First-principles data

Task: estimate the r²SCAN shifted to the HSE06 gap result for jarlite-type Al6Sr7Na2F34.
Answer: onset of direct absorption at 1 per μm 9.76 eV, calculated onset above band gap 0.23 eV, onset of direct absorption at 10 per μm 10.66 eV, direct absorption at 589 nm 0.00 per μm and efficiency of an ideal solar cell 0.5 μm thick by direct absorption 0.0 %

Q: What does r2SCAN give for Ta3Bi7O18 (P1)?
A: The electrons per atom (filled shells, Bi 6s) is 1.8, the band centre from the valence band top (filled shells, Bi 6s) is -8.20 eV, the electrons per atom (filled shells, Bi 6p) is 1.3, the band centre from the valence band top (filled shells, Bi 6p) is -3.76 eV, the electrons per atom (filled shells, Ta 5d) is 2.3 and the band centre from the valence band top (filled shells, Ta 5d) is -4.16 eV.

Task: estimate the r2SCAN result for NiAlSi (Pnma).
Answer: bulk modulus 150 GPa

Task: estimate the r2SCAN result for Mn4SiAsP2 (Pmm2).
Answer: nearest neighbours (Mn–P) 2.36 Å, nearest neighbours (Mn–Si) 2.51 Å and nearest neighbours (Mn–As) 2.54 Å

Q: What does r2SCAN give for ZnPd6La (P4/mmm)?
A: The volume is 17 Å³/atom.

Q: What does r2SCAN give for Ga3Cu2NiZrHf2 (Amm2)?
A: The interband ε2 (0.5 eV) is 40, the interband ε2 (0.75 eV) is 39, the interband ε2 (1 eV) is 32, the interband ε2 (1.25 eV) is 26, the interband ε2 (1.5 eV) is 30 and the interband ε2 (2 eV) is 21.

Task: estimate the r2SCAN result for Sn3Sc2Y3 (P6_3/mcm).
Answer: magnetic moment 0.1 μB/atom

Task: estimate the r²SCAN+U+rVV10 result for MnCdCl4 (R-3m).
Answer: energy above hull 4 meV/atom and density 3.60 g/cm³